DFT results

According to r²SCAN+rVV10//rev-vdW-DF2, the reaction Co(iPr-amd)2(g) + SiH3CH3(g) → CoSi(s) + 4 CH3CCH(g) + 2 CH3CN(g) + 1/2 C2H4(g) + 8 H2(g) + N2(g) (iPr-amd: N,N'-diisopropylacetamidinate) (remark: this method missed its lab check, putting depositions too far uphill) has a ZPE-uncorrected reaction energy (electronic energies only) of 14.16 eV, a free energy of reaction, ΔG_r, at 200 °C and a partial pressure of 1 bar for each gas of 2.67 eV, a free energy of reaction, ΔG_r, at 300 °C and a partial pressure of 1 bar for each gas of 0.70 eV and a free energy of reaction, ΔG_r, at 400 °C and a partial pressure of 1 bar for each gas of -1.27 eV.
According to RPBE, P-for-Ti substitution at the (101) twin interface in TiSi2 with the C54 structure (one solute atom per 0.80 nm², Miller indices for the setting with short a, intermediate b and long c) (remark: not checked against measurements) has a segregation energy at the most stable site, relative to a substitutional site in bulk TiSi2 (negative = favorable segregation) of -0.52 eV.
According to HSE06 hybrid DFT, O interstitial in an amorphous In-Zn mixed oxide (In:Zn = 1:5 by moles of metal) (site that relaxes to a peroxide ion in charge state 0, with one O bonded to two In at 2.16 and 2.21 Å and the second O to two Zn at 1.97 and 2.00 Å) (remark: a learned potential made the glass; not checked against measurements, and a related check on crystals missed; a single hole may be bound too weakly; one site in one model; includes a lasting rearrangement of the glass; a lower form of another sort isn't counted) has a U_eff of -0.57 eV.
At the HSE06 hybrid DFT level, interstitial H next to interstitial H in θ-Al2O3 in C2/m (charge -1, spin 1/2, about C1 symmetry, nucleus: H with 1 O at 1.50 Å, part of the defect and with the most spin) (remark: this charge is never the stable one) shows an isotropic hyperfine constant a of the ¹H nucleus of 847 MHz, a T(¹H) (A∥ = A_iso + 2T) of 9.51 MHz, a net unpaired spin inside the atomic Voronoi polyhedron of 0.515 electrons, a PAW-sphere s spin population of the atom of 0.221 electrons and a p-projected spin magnetization within the atom's PAW sphere of 0.008 electrons.
According to r²SCAN+rVV10//rev-vdW-DF2, the reaction Ni(EtCp)2* + O* → Ni(EtCp)* + cyclo[C(CH2CH3)(O)CHCHCHCH]* on Ni(111) (remark: the same calculation in rev-vdW-DF2 missed its lab check; the path may rise further; only an estimate, as no saddle converged) has an activation energy relative to the separately adsorbed reactants of 0.33 eV.
According to HSE06 on r²SCAN geometries, InGaZnO4 (R3m) containing 1.4×10²¹ cm⁻³ of Re_Ga defects (11.1% of Ga sites) (crystalline, Ga and Zn in distinct layers, ordered neutral dopants, lattice constants fixed at pristine r2SCAN values, dopant site symmetry m, SOC neglected) (remark: not checked against measurements; another form is close in energy, and other methods may prefer it; one dopant per cell can't show mixed charge states) has a number of free carriers per dopant atom in the host bands of 0.00.
According to r2SCAN meta-GGA, Zn2SnO4 (P4122) with 6.25% of the Sn atoms replaced by W (7.7×10²⁰ cm⁻³) (neutral dopants in a periodic supercell, undoped r2SCAN lattice parameters) (remark: not checked against measurements; dopant states pin the Fermi level, so the carrier count is an estimate) has a change in the Fermi level's height above the CBM on including SOC (rigid bands of the undoped host filled with as many electrons) of 0.000 eV.
At the r²SCAN molecular dynamics level, the recoil ejection of H2O from the surface of HCl-dosed hydroxylated monoclinic HfO2(-111) slab with 2.3 terminal and 2.3 bridging OH nm⁻² and 0.8 HCl nm⁻² (T = 0 K, supercell area 1.31 nm², one trajectory following a 1.709 eV outward normal recoil of the whole H2O species, with its O atom 0.59 Å deeper than the topmost atom and 1 O–Hf bond to the surface) (remark: may be off, as the trajectory didn't conserve energy well) shows a max. H2O restoring force of 1.20 eV/Å, an outward normal displacement Δz of H2O at the force maximum of 0.42 angstrom, an outgoing polar angle θ_out of H2O at the point of escape of 18 deg, an in-plane translational energy of H2O on leaving the surface of 0.03 eV, an internal kinetic energy of H2O at the moment of escape of 0.00 eV and a kinetic energy E_k of the slab as the H2O comes free of the surface of 0.13 eV.
According to r²SCAN+rVV10, isolated W_ad on Cu(100) with a 1/4 ML O adlayer (remark: this method missed its lab check on metal adatoms; a lower site may have been missed; the adatom is metastable, as it's lower once it enters or rearranges the surface; the added element's arrangement is assumed) has an E_ads (vs. isolated atom, negative = bound) of -2.819 eV.
According to HSE06 on r²SCAN geometries, a Ga atom (bonded to 5 O at 1.84 to 2.02 Å) in amorphous In-Ga-Zn oxide (In:Ga:Zn = 3:1:1) (defect-free, quenched sample 8) (remark: such values missed their lab check; a learned potential made the glass) has a nuclear quadrupole coupling constant C_Q of ⁷¹Ga of 13.2 MHz.
According to HSE06 on r²SCAN+rVV10 geometries, Pca2₁ HfO2 with 6.25% Sc on cation sites, compensated by vacancies on 1.56% of O sites (biaxially strained (-2%) (001) film, single Hf30Sc2O63 SQS, coherent polarization reversal, O-crossing path through Pbcm (cation planes traversed)) has a calculated E_gap (at the transition state) of 4.72 eV.
At the r²SCAN+rVV10 level, an O atom (bonded to O, and to Si of the surface; one of 2 alike) of intact adsorbed O3 on clean β-Si3N4(10-10) slab (0.76 nm⁻² coverage) (remark: a bond of the surface opens) shows a d(O–O) of 1.47 angstrom, an adsorbate–surface O–Si bond length of 1.69 angstrom and a z − z(top heavy atom of the adsorbate-free surface) of 2.1 angstrom.
According to HSE06 on r²SCAN+rVV10 geometries, a free-standing (001) film of 6 cation layers cut from polar orthorhombic (Pca21) Hf0.5Zr0.5O2 (polar axis c, Hf and Zr in alternate planes, with 3 H2O taken up on each face per 26 Å² cell, faces named by its polarization as cut) (remark: not checked against measurements; the film left that phase as it relaxed, and what it became depends on the search; some molecules are loosely bound and turn easily; sensitive to the arrangement of H; the k-mesh can miss a band edge) has an E_vac − E_VBM at the negative polar surface of 5.77 eV, an electron affinity (positive polarization face) of 1.69 eV and a calculated E_gap (counting any surface states) of 4.96 eV.
At the r2SCAN meta-GGA level, Ge on La's site next to Hf on La's site in hexagonal La2O3 in P-3m1 (charge +2) shows a Bader charge on a single O atom at 0.9 Å from the defect centre of -1.38 e, a Bader charge on a single O atom at 2.2 Å from the defect centre of -1.32 e, an average Bader charge of 2 O atoms 2.5 Å from the defect center of -1.38 e, a mean net Bader charge of 2 oxygen atoms located 3.0 Å from the center of the defect (algebraically lower of 2 site types there) of -1.42 e, a 2-atom average QTAIM charge for the higher-valued of 2 kinds of O site 3.0 Å from the defect centre of -1.34 e and an average Bader charge of 2 La atoms 3.2 Å from the defect center of 2.11 e.
At the HISS level, C on O's site with added H near the interface of amorphous SiO2 on β-Ga2O3(-201) (3.2 Å from interface 1 on the β-Ga2O3 side) (remark: one site in one model; a metastable level in HSE06; the same calculation in HSE06 missed its lab check) shows a (+2/+1) charge-state transition level above the valence-band edge of β-Ga2O3 of 2.58 eV and a (+1/0) charge-state transition level above the valence-band edge of β-Ga2O3 of 3.50 eV.
At the HSE06 ΔSCF on r²SCAN geometries level, a Ga atom (with a share of the trapped electrons; neighbours O at 1.90, 1.98, 2.03 and 2.18 Å; nearest metal Ga at 2.53 Å; 1.55 Å from the defect) at an O vacancy with one H 2.6 Å away (charge -1; as H on metal; the missing O was bonded to 3 Ga; the metals nearest to the vacant site are Ga at 1.4 Å, Ga at 1.6 Å, Ga at 2.2 Å, Ga at 3.4 Å and Zn at 3.4 Å) in non-crystalline Ga-Zn oxide of metal composition Ga:Zn = 2:1 (remark: not checked against measurements; a learned potential made the glass; metals trap two of the electrons; without the cell's charged background, about 0.2 eV higher per unit of positive charge) shows a Ga 2p core-level shift (CLS) from the mean Ga binding energy in the pristine film of -0.46 eV.
At the HSE06 on r²SCAN geometries level, an O atom (bonded to 2 Ga and 1 Zn; 3.27 Å from the defect) at an O vacancy (charge 0; the missing O was bonded to 1 In, 2 Ga and 1 Zn; nearest metals Ga at 1.5 Å, Zn at 1.7 Å, Ga at 2.3 Å, In at 2.3 Å and Ga at 3.5 Å) in amorphous In-Ga-Zn oxide (In:Ga:Zn = 1:4:1) (remark: such values missed their lab check; a learned potential made the glass) shows a ¹⁷O C_Q of 5.52 MHz.
According to HSE06 hybrid DFT, polar orthorhombic (Pca21) ZrO2 with Sr on 3.12% of the cation sites, compensating vacancies on 1.56% of the O sites and uncompensated vacancies on 1.56% of the O sites (stress-free, one quasi-random Zr31SrO62 cell, single domain, axis 1 the long one and 3 along the polarization as counted from fluorite) (remark: not checked against measurements) has an elastic stiffness constant C44 of 84 GPa, an elastic stiffness constant C55 of 74 GPa and an elastic stiffness constant C66 of 106 GPa.
According to HSE06 on r²SCAN+rVV10 geometries, a bilayer of PtSSe (Se-Pt-S from the bottom) on PtS2 in AbC BaC stacking (sites lettered from the bottom, anions in capitals, strained to a common lattice) (remark: not checked against measurements) has a calculated E_gap of 1.66 eV.
At the DD-RSH-CAM (Thomas-Fermi range) level, amorphous In2O3 (in cells of 150 atoms) (remark: a learned potential made the glass; this method's gaps are too wide, to judge by measurements; larger cells give narrower gaps) shows a calculated energy gap including band-tail states of 3.13 eV.
At the HSE06 hybrid DFT level, the hydrogen interstitial (H_i) in the vicinity of the Si(001)–SiO2 interface (structural model 2) (d = 7.0 Å into Si from interface 2, 2-fold Si coordination for q = +1, 1-fold for q = -1) (remark: one site in one model; a metastable level; this method missed its lab check) shows a vertical trap level E_T − E_V(Si) for charge +1 → 0 of 0.92 eV, a relaxation energy after the vertical transition from charge +1 to 0 of 0.07 eV, a vertical trap level E_T − E_V(Si) for charge 0 → +1 of 0.77 eV, a relaxation energy after the vertical transition from charge 0 to +1 of 0.08 eV and a mass-weighted structural difference between the equilibrium geometries in charge states +1 and 0 of 1.0 amu^½ Å.
According to optB88-vdW//rev-vdW-DF2, H atom transfer from adsorbed CH3CH2CH2 to the Al-terminated NiAl(100) surface, leaving CH3CHCH2* (remark: not checked against measurements) has a reaction energy with each species adsorbed separately of -0.43 eV.
According to r²SCAN+rVV10, a substrate-free ZrO2 film 8 cation layers thick, cut parallel to the (011) plane of the antipolar Pbca crystal (Miller indices referred to a 10.1 × 5.3 × 5.1 Å cell, 6 H2O adsorbed per 74 Å² surface cell on each side) (remark: not checked against measurements; some molecules are loosely bound and turn easily; sensitive to the arrangement of H; the k-mesh can miss a band edge) has a depth of the bulk conduction band minimum below the mean vacuum level of the two faces of 1.91 eV.
According to r2SCAN meta-GGA, substitutional Ge on the Al site complexed with substitutional Sc on the Al site in aluminum nitride (in the q = +1 charge state) (remark: such values missed their lab check, which had only other elements) has an initial-state Al 2p core-level binding energy shift relative to the pristine crystal for an atom 2.7 Å from the defect center of 0.55 eV, an initial-state Al 2p core-level binding energy shift relative to the pristine crystal for an atom 3.4 Å from the defect center of 0.56 eV, an initial-state ΔE_B(Al 2p), defective minus perfect crystal, for a single atom 3.5 Å from the defect centre (lower signed value of 2 site types there) of 0.37 eV, an Al 2p BE shift vs. defect-free bulk in the initial-state approximation (single atom 3.5 Å from the defect centre, higher-valued of 2 environments at this distance) of 0.57 eV, an initial-state ΔE_B(Al 2p), defective minus perfect crystal, for a single atom 4.1 Å from the defect centre (lower signed value of 2 site types there) of 0.32 eV and an initial-state ΔE_B(Al 2p) w.r.t. perfect crystal (avg. of 3 atoms at r = 4.1 Å from defect center, higher-valued of 2 site types at this r) of 0.55 eV.